r²SCAN+rVV10 predicts that PdGeS3 (Pmma) has a net spin moment of 0.00 μ_B/atom.